Simulation summary

Mn5FeGe3 [P63/mcm], neutral Fe vacancy, 36-atom cell, from the pure elements | DFT-HSE06 (remark: doubtful: it includes the strain energy of another functional's geometry) | E_form: -0.23 eV
tetragonal Ta2Pd9Zn [#123], neutral antisite palladium on the tantalum sublattice (PdTa), 24-atom cell, μi = μi(pure element) | BEEF-vdW (remark: doubtful: it includes the strain energy of another functional's geometry) | E_form: 1.35 eV
tetragonal Ti5Te4 (101) surface [#87], 10.3 Å thick layer | vdW-DF3-opt1 | density of states N(E) averaged over approximately EF ± 0.2 eV: 1.035 states/eV per atom
tetragonal Pt4AgTe8 [#119] | LAK | density of states N(E) averaged over approximately EF ± 0.4 eV: 0.392 states/eV per atom
hexagonal PtAg3 [#187], palladium-on-platinum substitution (PdPt), 1/9 substitution | DFT-HSE06 (remark: doubtful: it includes the strain energy of another functional's geometry) | substitution energy E_sub: -0.04 eV
Ba3SiO5 [I4/mcm] | DD-RSH-CAM | calculated largest energy gap near the Fermi level: 6.537 eV | calculated electronic gap between occupied and empty levels: 6.537 eV
W2Se3Te [P-6m2], neutral W-on-Te antisite, 48-atom cell, from the pure elements | r²SCAN+rVV10 | E_form: 4.61 eV
hexagonal La3HfBi5 [#193], niobium-on-hafnium substitution (NbHf), 1/4 substitution | DFT-HSE06 (remark: doubtful) | density of states N(E) averaged over approximately EF ± 0.4 eV: 0.240 states/eV per atom
Au5Ag7 [Pmm2], neutral Au interstitial, 36-atom cell, Ag-rich | r²SCAN+SOC (remark: doubtful: it includes the strain energy of another functional's geometry) | E_form: 3.36 eV
monoclinic Pd16AgAu [#12] | PET-MAD-S 1.6 (machine-learned potential) | G_VRH: 38.53 GPa | Hill-averaged Young's modulus: 107.0 GPa | highest Γ-point phonon frequency of the simulation cell: 211.9 cm-1 | E_mix (ref. Pd8Au and Pd8Ag, both I4/mmm): 0.117 meV atom⁻¹ | νH: 0.389 | longitudinal wave velocity of the polycrystalline aggregate: 4.171 km s⁻¹
orthorhombic Mg14GaSn [#38], neutral hydrogen in an interstitial position (H_i), calculated in a cell of 32 atoms | DFT-HSE06 | density of states N(E) averaged over approximately EF ± 0.4 eV: 0.327 states/eV per atom
hexagonal Mg5Bi [#189] | DFT-r2SCAN (remark: doubtful) | density of states N(E) averaged over approximately EF ± 0.2 eV: 0.479 states/eV per atom
Au2Ag8Zn [C2/m] | DFT-HSE06 | density of states N(E) averaged over approximately EF ± 0.4 eV: 0.227 states/eV per atom
tetragonal LaCu4P3 [#123], arsenic-on-phosphorus substitution (AsP) (4-fold site), 1/12 substitution | DFT-PBEsol | substitution energy E_sub: 0.33 eV
monoclinic Sb6Te3Se [#6] | PET-MAD-S 1.6 (machine-learned potential) | incompressibility: 42 GPa
tetragonal ZrTa2NbN4 [#99], hafnium-on-zirconium substitution (HfZr), 1/4 substitution | DFT-PBEsol | substitution energy E_sub: 0.05 eV
monoclinic Nb4AsP3 [#8], carbon-on-arsenic substitution (CAs) (site 1 of 2), 1/4 substitution | PET-OMat-S (machine-learned potential) | substitution energy E_sub: 2.02 eV
hexagonal Mg3Pt3Zn2 [#193], gallium-on-zinc substitution (GaZn), 1/8 substitution | DFT (LDA) (remark: doubtful: it includes the strain energy of another functional's geometry) | substitution energy E_sub: -0.19 eV
δ′-NbN [P63/mmc], Si substituting for Nb, 1 in 18 | r²SCAN+rVV10 | density of states N(E) averaged over approximately EF ± 0.4 eV: 0.235 states/eV per atom
NbW4 [C2/m], (110) surface, 4.2 Å film | r²SCAN+SOC | density of states N(E) averaged over approximately EF ± 0.2 eV: 0.895 states/eV per atom
trigonal Cd3S2Te (11-20) surface [#156], 10.7 Å thick layer | mTASK | ionization energy: 5.55 eV
trigonal InAl3N2P2 (11-20) surface [#156], 8.8 Å thick layer | DFT-HSE06 | ionization energy: 5.04 eV
SrPbHf2O6 [Imm2] | DFT-HSE06 | a-axis lattice constant: 5.786 Å | lattice constant b: 8.121 Å | unit cell dimension c: 5.814 Å
hexagonal La2AuZnSi2 [#187], neutral silicon vacancy (VSi) (next to 3 Zn), calculated in a cell of 24 atoms | WC | density of states N(E) averaged over approximately EF ± 0.4 eV: 0.765 states/eV per atom